Crystal & Space group & Case & Theory & Remark & Result \\
\hline
hydroxylated monoclinic-phase HfO2(-111) with 2.3 terminal OH/nm² and 2.3 bridging OH/nm², after adsorbing 1.5 HF/nm² & - & simulation cell with a 1.31 nm² cross-section parallel to the surface & r2SCAN+rVV10 & from a provisional projection & mean ICOHP of the intact back bonds to O before the modification (surface Hf bonded to 1 F of the added atoms) -4.87 eV; mean ICOHP of the intact back bonds to O after the modification (surface Hf bonded to 1 F of the added atoms) -4.22 eV \\
Lu-substituted wurtzite GaN (4.17% cation-site substitution) & - & 0 GPa, Ga46Lu2N48 quasirandom supercell, single configuration, one polar domain & r2SCAN+rVV10 & not checked against measurements & elastic constant C11 347 GPa; elastic constant C12 136 GPa; elastic constant C13 104 GPa; elastic constant C33 374 GPa; elastic constant C44 92 GPa \\
Nb–N bond-breaking step in wet etching of surface-oxidized niobium nitride by aqueous HF with H3O⁺ (NbO(OH)2-NHNbO(OH)2 cluster) & - & 1 M pre-complexed etchant, +3 explicit H2O, new metal-ligand bond forms first & PBE0-D3(BJ)/SMD//B3LYP-D4 & this method missed its lab check; includes the metal's uptake of water; the metal may hold too few waters; forms with a further bridge, which can be much lower, were left out & Gibbs energy of the reactant complex relative to the separated reactants (25 °C) -60.6 kJ/mol; Gibbs energy of the first transition state relative to the separated reactants (Nb-F forms and H transfer, 25 °C) -44.6 kJ/mol; Gibbs energy of the intermediate relative to the separated reactants (with the bond whole and a new group other than water on the metal, 25 °C) -97.3 kJ/mol; Gibbs energy of the second transition state relative to the separated reactants (Nb-N breaks, 25 °C) -57.0 kJ/mol; Gibbs energy of the product complex relative to the separated reactants (25 °C) -154.3 kJ/mol \\
hydroxylated α-Al2O3(0001), with 15.3 bridging OH per nm², after replacing 10.2 OH per nm² by Cl & - & 1.37 nm² cell & r2SCAN+rVV10 & a rebuilt layer, which a real surface needn't reach; from a provisional projection & mean Cl-Al ICOHP (added Cl bonded to 1 Al) -7.07 eV; mean Cl-Al bond order ICOBI (added Cl bonded to 1 Al) 0.86 \\
MoF2(ads) → MoF(ads) + F(ads) on Mo(110) at a C precoverage of 10.7 nm⁻² & - & 1.12 nm² of surface per periodic cell & harmonic transition-state theory on RPBE//rev-vdW-DF2 & the surface itself rearranges; the layer rearranges into a higher form than its reference, and a lower one may exist; the layer has a lower arrangement that the search missed; may include a further rebuilding of the surface; the saddle is mainly another motion than the bond's breaking & log10 of the forward rate constant in s⁻¹ (200 °C) 10.3; log10 of the forward rate constant in s⁻¹ (300 °C) 10.7; log10 of the forward rate constant in s⁻¹ (400 °C) 11.1 \\
lone Ti atom on free-standing graphene with a divacancy edge-decorated by one H per rim atom (4 rim atoms) & - & - & RPBE on r2SCAN+rVV10 geometries & the same calculation in r2SCAN+rVV10 missed its lab check & binding energy (at its deepest site, against the free atom, positive if bound) 2.14 eV; energy relative to the free atom (at the transition state for passing through) -1.70 eV; energy relative to an adatom on the pristine sheet (at its deepest site) -1.02 eV; energy relative to an adatom on the pristine sheet (at the transition state for passing through) -0.58 eV \\
Ru(EtCp)2 adsorbed on amorphous InGaZnO4 with 6.9 OH per nm² & - & 0.86 intact molecules per nm² & r2SCAN+rVV10 & one small patch, and a learned potential made the glass; the surface is metastable, as it has a lower form & deformation energy of the surface 0.12 eV; deformation energy of the adsorbate 0.07 eV; interaction energy of the deformed adsorbate and surface -1.42 eV; nonlocal dispersion term of the adsorption energy -0.71 eV \\
decomposition of surface-bound CH3CCHC to surface-bound CH2CCHC and hydrogen adatom on Ru(10-11) & - & - & RPBE//rev-vdW-DF2 & not checked against measurements & reaction energy (each species adsorbed separately) -0.15 eV \\
fluorinated beta-Ga2O3(010), 11.6 F/nm² & - & reaction Ga(HCOO)2* + F* → Ga vacancy + GaF(HCOO)2(g) at a top Ga atom (originally bonded to 3 F and 2 O), simulation cell with a 1.37 nm² cross-section parallel to the surface & HSE06-D3(BJ)//r2SCAN+rVV10 & not checked against measurements; the surface is metastable, as it has a lower form & desorption energy of the etch product 5.33 eV \\
Ti-for-Mo substitution in a freestanding 2H-phase MoSe2 monolayer & - & - & hybrid DFT (HSE06) & such values missed their lab check & transition level above valence band (+1/0) -0.01 eV; transition level below conduction band (+1/0) 1.99 eV; transition level relative to the vacuum level (+1/0) -5.73 eV; transition level above valence band (0/-1) 0.79 eV; transition level below conduction band (0/-1) 1.18 eV; transition level relative to the vacuum level (0/-1) -4.93 eV \\
Ge–O scission in SiGe oxide by F⁻(aq) (cluster model: GeF3-OSiH3) & - & associative pathway, 3 additional explicit waters, etchant concentration 1 mol/L & LC-ωPBE-D3(BJ)/SMD//B3LYP-D4 & this method missed its lab check; no saddle was found, so a constrained structure stands in for it; in ωB97M-V/SMD it lies below a neighboring minimum, so is no barrier from that side & Gibbs energy of the first transition state relative to the separated reactants (Ge-O forms and H transfer, 25 °C) 41.9 kJ/mol \\
wurtzite OZn & - & P atom occupying a Zn lattice site, charge +3, defect conc. 1E20 cm-3, w/o free-carrier scattering & PBEsol (partly with r2SCAN force constants) + T-matrix and Boltzmann transport & the same calculation in r2SCAN missed its lab check on dopants that give free carriers; the defect's scattering is probably a little low; the longest shear waves are probably too slow & mean phonon-defect scattering rate (0.5 THz) 0.081 ns⁻¹; mean phonon-defect scattering rate (1 THz) 1.1 ns⁻¹ \\
orthorhombic antipolar HfO2 (space group No. 61, Pbca) containing calcium on 6.25% and molybdenum on 6.25% of its cation sites & - & no applied stress, one SQS realization with cell contents Hf28Ca2Mo2O64 & r2SCAN+rVV10 & not checked against measurements & energy relative to the polar Pca21 phase -15.4 meV per formula unit \\
rutile TiO2 with 2 Al_Ti and 1 V_O per 12-f.u. cell & - & disorder modeled by one quasirandom supercell at zero stress & DFT (PBEsol) & not checked against measurements & energy relative to 0.833 rutile TiO2 + 0.083 corundum Al2O3 147.2 meV per formula unit \\
α-cristobalite SiO2(101) with 4.9 single silanols per nm² & - & Mo atom (in Cl3MoO; bonded to O and 3 Cl, and to O of the surface) of the adsorbed product of the step O-H* + MoOCl4 → O-MoOCl3* + HCl, coverage 0.61 per nm² & HSE06 ΔSCF on r2SCAN+rVV10 geometries & its lab check passed, but had no case like this; its calibration, in a metal, may not carry over; the product may have lower forms; less sure, as electrons probably drifted into a level that the hole pulls down; functionals disagree widely; less sure for a transition metal in a compound & core-level Mo 3d5/2 binding energy (from the vacuum level of the adsorbate-free surface, calibrated to one measured line) 240.36 eV \\
AlH(N(CH3)2)* dissociation to Al(N(CH3)2)* and H* on the W(110) surface & - & - & RPBE//rev-vdW-DF2 & this method puts whole depositions too far uphill & reaction energy (each species adsorbed separately) -0.22 eV \\
β-N4Si3 & - & interstitial Ir atom, spin state with total moment 0 μB for defect charge +3 and 1 μB for defect charge +2 & hybrid DFT (HSE06) & such values missed their lab check & relaxation energy (charge +3, from the geometry of charge +2) 1.17 eV; Huang Rhys factor (charge +3, from the geometry of charge +2) 19; effective phonon energy (charge +3, along the +3/+2 configuration coordinate) 55 meV; relaxation energy (charge +2, from the geometry of charge +3) 1.14 eV; Huang Rhys factor (charge +2, from the geometry of charge +3) 22; effective phonon energy (charge +2, along the +3/+2 configuration coordinate) 46 meV \\
gaseous YOBr⁻ & - & doublet, anion of: bromooxoyttrium & ωB97X-D3(BJ) & - & harmonic wavenumber (mode 1 of 3 in ascending order) 123 cm-1; harmonic wavenumber (mode 2 of 3 in ascending order) 220 cm-1; harmonic wavenumber (mode 3 of 3 in ascending order) 816 cm-1 \\
4H-CSi & #186 & Nb atom occupying a Si lattice site, lattice site of multiplicity 2 and Wyckoff letter a, bonded to 4 C, bond lengths averaging 1.88 Å & r2SCAN with HSE06 band edges & less sure for a partly filled d or f shell; the host's gap may be too narrow & transition level above valence band (+1/0) 2.26 eV; transition level below conduction band (+1/0) 0.88 eV; transition level above valence band (0/-1) 2.89 eV; transition level below conduction band (0/-1) 0.25 eV \\
amorphous phase of In-Ga-Zn-O with 3:1:1 cation stoichiometry & - & O atom (bonded to 2 In and 2 Zn; 3.58 Å from the defect) at an O vacancy (charge 0; the missing O was bonded to 1 In and 3 Zn; nearest metals In at 1.2 Å, Zn at 2.0 Å, Zn at 2.4 Å, Zn at 2.8 Å and Zn at 3.3 Å) & HSE06 on r2SCAN geometries & such values missed their lab check; a learned potential made the glass & quadrupole coupling C_Q of ¹⁷O -1.88 MHz \\
polar orthorhombic (Pca21) Hf0.5Zr0.5O2 with Si on 6.25% of the cation sites & - & stress-free, one quasi-random Hf15Zr15Si2O64 cell, uniform polarization reversal through the tetragonal structure & r2SCAN+rVV10 & this method missed its lab check; the path passes a structure below both polar states; the tetragonal structure is distorted; real films switch at far lower fields & intrinsic coercive field from the path's steepest slope (forward) 26.1 MV/cm; intrinsic coercive field from the path's steepest slope (backward) 10.0 MV/cm \\
graphite(0001) & - & one impact of a neutral 30 eV Ar atom, incident along the normal, aimed at a point 0.1 Å from the middle of the widest gap between the top atoms, on a line that passes 1.32 Å from C at the top and 1.36 Å from C at the top, slab at 0 K, depths below the host's highest atom, negative above it & r2SCAN molecular dynamics & one trajectory, not a mean & kinetic energy of the projectile (at 64.2 fs) 2.61 eV; kinetic energy of the projectile (at 82.4 fs) 3.07 eV; kinetic energy of the projectile (at 98 fs) 3.21 eV \\
pristine NiSi(010) in the Pnma setting with b as the smallest lattice parameter & - & surface Si atom (bonded to 4 Ni and Si, and to F of the adsorbate; 0.1 Å above the adsorbate-free surface's top heavy atom) beside reacted SiF4 (split into F3Si (on Si) and F (on Si)), surface coverage 0.89 nm⁻² & r2SCAN ΔSCF on r2SCAN+rVV10 geometries & its lab check passed, but had no case like this; the thin slab distorts; the surface is metastable, as it has a lower form; other products may be lower & core-level Si 2p3/2 binding energy (from the Fermi level, calibrated to one measured line) 100.07 eV; core-level Si 2p3/2 binding-energy shift (relative to the substrate's own line) 0.51 eV; initial-state part of the Si 2p3/2 shift (relative to the substrate's own line) 0.22 eV; final-state (screening) part of the Si 2p3/2 shift (relative to the substrate's own line) 0.29 eV \\
gas-phase dissociative electron attachment e⁻ + MoCp(CO)(NO) → MoCp(NO)⁻ + CO & - & - & ωB97M-V//ωB97X-D3(BJ) & not checked against measurements; far from the other functionals; the double hybrid and the other functionals disagree & thermochemical threshold energy at 0 K 0.58 eV \\